Calculated properties

Formula	Symmetry	Case	Method	Remark	Result	experiment
C4H8N2O4	C2/m	at 8 GPa	PBEsol+D3(BJ)	-	calculated direct band gap 3.017 eV	-
Al3 Fe1 Ru4	P4/mmm, #123	-	DFT (PBEsol)	-	mean density of states in a window of roughly ±0.4 eV centred on E_F 0.654 states/eV per atom; maximum atom-resolved spin moment 2.442 μB	-
Au2CuSbS4	I-42m	-	r2SCAN meta-GGA	-	density 6.663 g/cc; average nearest-neighbor distance ⟨d_NN⟩ 2.363 Å; unit cell dimension a 5.498 Å; unit-cell parameter c 11.67 Å; mean distance d_avg of the 4 nearest atoms from the Au site 2.484 Å	-
Co1 Mn1 Rh1 Si1	F-43m, #216	-	TM	doubtful: it includes the strain energy of another functional's geometry	formation energy -0.60 eV atom⁻¹	-
Co7 Ti1	Fm-3m, #225	-	MEAM (force field)	-	lowest Γ-point phonon frequency excluding acoustic modes (imaginary reported as negative) -55.40 cm^-1	-
15R-ZnS	R3m	-0.75% uniaxial strain along [0001]	HSE06 hybrid DFT	-	unit cell dimension a 3.846 Å; unit-cell parameter c 46.70 Å; density 4.058 g/cc; average nearest-neighbor distance ⟨d_NN⟩ 2.347 Å; minimum first-shell coordination distance d_min of Zn 2.344 Å; longest center-to-vertex distance in the Zn coordination polyhedron 2.349 Å	unstrained ZnS (15R, R3m): a = 3.82, c = 46.8 Å (hexagonal axes); unstrained ZnS (phase not stated): density = 4100 kg/m³, or 4.1 g/cm³ (Ag-activated scintillator)
Ge1 Pb1 S2	P4/mmm, #123	-	PET-OMat-S (machine-learned potential)	-	stiffness matrix element C44 19.51 GPa; Poisson's ratio (Voigt–Reuss–Hill average) 0.287; v_L (polycrystal) 4.182 km s⁻¹; isotropic aggregate V_S 2.285 km s⁻¹; Debye temperature from elastic wave velocities 263.1 K	-
Bi2 O4 Sr1	C2/m, #12	-	HSE06+D3	-	calculated direct band gap 4.048 eV	-
Ag1 Co1	P4/nmm, #129	-	DFT (PBEsol)	-	formation energy 0.22 eV atom⁻¹	-
ordered Ac2Si0.5Ge0.5I2	P2/m, #10	(001) in-plane biaxial strain of +2.4%	rev-vdW-DF2	-	unit cell dimension a 8.197 Å; b-axis lattice constant 4.741 Å; unit-cell parameter c 11.09 Å; density 6.028 g/cc; average nearest-neighbor distance ⟨d_NN⟩ 3.298 Å; minimum first-shell coordination distance d_min of Ac 3.213 Å	-
Ba5 Mg1 S1 Te5	Cm, #8	-	AM05	-	hole eff. mass (directional harmonic avg.) 0.455 m₀	-
ordered KSn2Se0.5S3.5	P1, #1	(010) in-plane biaxial strain of +1%	HSE06 hybrid DFT	-	calculated energy band gap 2.56 eV	-